Calculated properties

## Rb2HgGeSe4 (I-4)
r2SCAN+SOC results
harmonic average of the effective mass of holes over crystal directions: 0.800 m₀

## tetragonal AgPt5Zn4 (P4/mmm, tetragonal)
r²SCAN results
DOS near EF (about ±0.4 eV): 0.253 states/eV per atom

## RhAg8 (I4/mmm), neutral Ag vacancy (next to 10 Ag and 2 Rh), 27-atom cell
r2SCAN+D3(BJ)-ATM results
DOS near EF (about ±0.4 eV): 0.459 states/eV per atom

## monoclinic Mo2SSe2Te (Cm, monoclinic), nanosheet, 4 layers thick
mTASK results
remark: doubtful
VBM depth below vacuum: 4.57 eV

## tetragonal Ba2O5Sc2 (P4/mmm, tetragonal), scandium-site strontium, site fraction 1/8
r²SCAN results
calculated largest Eg near the Fermi energy: 2.158 eV
calculated gap between the highest occupied and lowest unoccupied levels: 0.142 eV

## cubic MoTiV2 (Fm-3m, cubic)
r²SCAN results
volume per atom: 14.6 Å³ per atom

## CuTe2Ti6, (10-10)-oriented slab, about 12 Å thick, orientation given in the ordered crystal's axes, with hafnium in place of the outermost titanium
r²SCAN results
magnetic moment per atom: 0.25 Bohr magnetons per atom

## rock-salt columbium carbide (Fm-3m, cubic), niobium-site antimony, site fraction 1/16
r²SCAN results
a: 4.506 angstrom
mean dopant-site bond length (CN = 6): 2.265 angstrom
change in average atomic volume: 1.621 %

## rhombohedral AgCoCu2(11-20) surface (R3m, rhombohedral), 7.8 Å thick film
GGA-PBEsol results
DOS near EF (about ±0.2 eV): 0.741 states/eV per atom
spin polarisation of the electronic states near the Fermi level: -50.11 %
largest single-site spin moment (m_max): 1.815 μB

## tetragonal Br5InTl4(100) surface (I4/m, tetragonal), 20.7 Å thick film
vdW-DF3-opt1 results
conduction band minimum below the vacuum level: 3.33 eV

## tetragonal Ba3Lu2O6 (I4/mmm, tetragonal)
HISS+SOC results
calculated band gap: 4.51 eV

## CuFePd2, (100)-oriented slab, ~8 Å thick ({110} of the parent tetragonal lattice), outermost Cu replaced by Ag
HSE results
work function φ: 4.49 eV

## hexagonal In3Ti5 (P6_3/mcm, hexagonal), neutral nitrogen at an interstitial site, In-rich environment, 32 atoms per supercell
r²SCAN results
E_form: -4.36 eV

## rhombohedral InRhSrZn (R3m, rhombohedral)
r2SCAN+D3(BJ) results
volume per atom: 23.8 Å³ per atom

## tetragonal Rh3W2Zn (P4/mmm, tetragonal)
r²SCAN results
formation energy per atom: -0.28 eV atom⁻¹

## tetragonal CrPd2V5 (P-4m2, tetragonal)
SevenNet-l3i5 (machine-learned potential) results
S-wave velocity of the polycrystalline material: 2.165 km s⁻¹
Debye characteristic temperature from elastic data: 304.8 K

## Cr2Pt6B (Fm-3m), (111) surface, 4.6 Å film
optB86b-vdW+SOC results
largest single-site spin moment (m_max): 3.175 μB
largest magnitude of the atomic orbital moment μL: 0.137 μB

## orthorhombic H2NiC2N4 (Pnnm, orthorhombic)
HSE results
calculated largest Eg near the Fermi energy: 3.951 eV
calculated gap between the highest occupied and lowest unoccupied levels: 3.951 eV
largest single-site spin moment (m_max): 1.702 μB

## tetragonal Al2LaSiZn (I4mm, tetragonal), neutral lanthanum vacancy, 25 atoms per supercell, pure elements as reference
AM05 results
remark: doubtful: it includes the strain energy of another functional's geometry
E_form: 3.57 eV

## InGa3N2As2 (Pm), neutral In-on-As antisite (next to 3 Ga and 1 In), 32-atom cell
r²SCAN results
DOS near EF (about ±0.4 eV): 0.162 states/eV per atom

## monoclinic yttrium pentaphosphide (P2_1/m, monoclinic), yttrium-site strontium, site fraction 1/6
HSE results
energy of substitution: 1.82 eV

## trigonal Co2Ni5Pd7 (P3m1, trigonal), nickel-site gold (site 5 of 5), 6.67% Au doping
r²SCAN results
a: 2.683 angstrom
c-axis lattice parameter: 29.75 angstrom
mean dopant-site bond length (CN = 12): 2.695 angstrom
change in average atomic volume: 1.262 %

## orthorhombic AlGa3InP5(100) surface (Imm2, orthorhombic), 3.9 Å thick film
HSE results
VBM depth below vacuum: 5.88 eV

## rhombohedral Al6Cu7(10-11) surface (R-3m, rhombohedral), 8.3 Å thick film
r2SCAN+D3(BJ) results
surface energy per unit area: 1.71 J m-2

## tetragonal Cd6MgSe8Zn (I-4m2, tetragonal), selenium-site sulfur (next to 3 Cd and 1 Mg), site fraction 1/16
r²SCAN results
mean dopant-site bond length (CN = 4): 2.533 angstrom
change in average atomic volume: -0.808 %

## monoclinic Co4Si5 (P2_1/m, monoclinic), cobalt-site iron (site 1 of 4), site fraction 1/16
GGA-PBEsol results
energy of substitution: 0.47 eV

## HfTa2VC3 (R3m), neutral Hf-on-V antisite, 28-atom cell
DFT-LDA results
DOS near EF (about ±0.4 eV): 0.558 states/eV per atom

## PtSi4P4 (P1)
r²SCAN results
a: 5.107 angstrom
b lattice parameter: 5.940 angstrom
c-axis lattice parameter: 6.144 angstrom

## Pd3Ni3GeSi2 (P-62m)
HSE results
DOS near EF (about ±0.4 eV): 0.199 states/eV per atom

## monoclinic Al5As7Ga3P (Pm, monoclinic), neutral aluminum vacancy (site 2 of 5), 32-atom simulation cell
r2SCAN+SOC results
calculated largest Eg near the Fermi energy: 1.574 eV
calculated gap between the highest occupied and lowest unoccupied levels: 0.000 eV

## rhombohedral ordered Ge1.5Si1.5C4 (R3m, rhombohedral)
GGA-PBEsol results
VRH shear modulus G: 164.6 GPa
E_VRH: 392.2 GPa
single-crystal elastic constant C11: 445.3 GPa
single-crystal elastic constant C12: 120.1 GPa

## triclinic As4CaIn2Sr2 (P-1, triclinic), neutral calcium vacancy, 36 atoms per supercell, pure elements as reference
r²SCAN results
remark: doubtful: the cell's symmetry or starting geometry may have kept it from a lower structure
E_form: 3.31 eV